Se-substituted BP (F-43m, P-site dopant fraction 3.12%, dopant concentration 1.3×10²¹ cm⁻³), neutral dopants on a regular lattice, r2SCAN cell of the dopant-free crystal, SOC off | LAK on r²SCAN geometries (remark: the same calculation in HSE06 missed its lab check) | Fermi level above the valence band edge: 2.027 eV | optical effective mass of the electrons: 0.436 m_e | unscreened plasma energy: 2.06 eV
P6₃mc phase of InN with 2.78% of its indium atoms replaced by silicon (8.9×10²⁰ cm⁻³), neutral dopants on a regular lattice, r2SCAN cell of the dopant-free crystal, SOC off | LAK on r²SCAN geometries (remark: the same calculation in HSE06 missed its lab check) | Fermi level above the valence band edge: 1.815 eV | rise of the absorption edge: 1.623 eV | optical effective mass of the electrons: 0.418 m_e | unscreened plasma energy: 1.71 eV
InAlP2 (P-4m2) with 6.25% Se substitution for P (1.4×10²¹ cm⁻³), periodically doped ordered alloy, neutral impurities, r2SCAN cell parameters from before doping, excluding SOC | r2SCAN meta-GGA (remark: the same calculation in HSE06 missed its lab check; the sampled k-points may miss some valleys) | Fermi level above the valence band edge: 2.312 eV | optical effective mass of the electrons: 0.439 m_e | unscreened plasma energy: 2.07 eV
Te-substituted BP (F-43m, P-site dopant fraction 3.12%, dopant concentration 1.3×10²¹ cm⁻³), neutral dopants on a regular lattice, r2SCAN cell of the dopant-free crystal, SOC off | HSE06 on r²SCAN geometries (remark: this method missed its lab check) | Fermi level above the valence band edge: 2.189 eV | optical effective mass of the electrons: 0.411 m_e | unscreened plasma energy: 2.12 eV
Zn2SnO4 (P4122) containing 7.7×10²⁰ cm⁻³ substitutional Sb on Zn sites (3.12% site fraction), uncharged dopants in a regular array, each next to 4 oxygen atoms, r2SCAN lattice as before doping, point symmetry 2 at the dopant, SOC ignored | LAK on r²SCAN geometries (remark: the same calculation in HSE06 missed its lab check; the Fermi level is uncertain) | Fermi level above the valence band edge: 3.320 eV | rise of the absorption edge: 1.050 eV
wurtzite CdS (P63mc) with Al on 1.39% of the Cd sites (2.8×10²⁰ cm⁻³), periodic array of neutral dopants, at the undoped r2SCAN+rVV10 lattice, no spin-orbit coupling | TASK on r²SCAN geometries (remark: the same calculation in HSE06 missed its lab check) | Fermi level above the valence band edge: 3.334 eV | rise of the absorption edge: 0.641 eV | optical effective mass of the electrons: 0.333 m_e | unscreened plasma energy: 1.07 eV
Sn-substituted BAs (F-43m, B-site dopant fraction 6.25%, dopant concentration 2.3×10²¹ cm⁻³), neutral dopants on a regular lattice, r2SCAN cell of the dopant-free crystal, SOC off | r2SCAN meta-GGA (remark: the same calculation in HSE06 missed its lab check; the Fermi level is uncertain) | Fermi level above the valence band edge: 1.584 eV
R-3c α-Ga2O3 with 1.56% Hf_Ga (Hf concentration 6.5×10²⁰ cm⁻³), neutral dopants on a regular lattice, r2SCAN cell of the dopant-free crystal, SOC off | LAK on r²SCAN geometries (remark: the same calculation in HSE06 missed its lab check) | Fermi level above the valence band edge: 4.736 eV | optical effective mass of the electrons: 0.381 m_e | unscreened plasma energy: 1.53 eV
Si-substituted GaP (F-43m, Ga-site dopant fraction 6.25%, dopant concentration 1.5×10²¹ cm⁻³), neutral dopants on a regular lattice, r2SCAN cell of the dopant-free crystal, SOC off | r2SCAN meta-GGA (remark: the same calculation in HSE06 missed its lab check; the sampled k-points may miss some valleys) | Fermi level above the valence band edge: 2.091 eV | optical effective mass of the electrons: 0.407 m_e | unscreened plasma energy: 2.29 eV
F-43m GaP containing 7.7×10²⁰ cm⁻³ of Te_P defects (3.12% of P sites), neutral dopants on a regular lattice, r2SCAN cell of the dopant-free crystal, SOC off | r2SCAN meta-GGA (remark: the same calculation in HSE06 missed its lab check; the sampled k-points may miss some valleys) | Fermi level above the valence band edge: 2.030 eV | optical effective mass of the electrons: 0.416 m_e | unscreened plasma energy: 1.60 eV
P6₃mc phase of ZnO with 2.08% of its zinc atoms replaced by germanium (8.8×10²⁰ cm⁻³), neutral impurities periodically arranged on sites of 3m symmetry, undoped crystal's r2SCAN cell dimensions, no spin-orbit interaction | LAK on r²SCAN geometries (remark: the same calculation in HSE06 missed its lab check; the Fermi level is uncertain) | Fermi level above the valence band edge: 2.778 eV | rise of the absorption edge: 1.494 eV
F-43m InSb containing 2.3×10²⁰ cm⁻³ of Se_Sb defects (1.56% of Sb sites), periodically repeated neutral impurity, at the pure host's r2SCAN+rVV10 lattice constants, SOC not included | LAK on r²SCAN geometries (remark: the same calculation in HSE06 missed its lab check; the band is ill-defined at some k-points; the Fermi level is uncertain; the sampled k-points may miss some valleys) | Fermi level above the valence band edge: 1.090 eV | rise of the absorption edge: 0.790 eV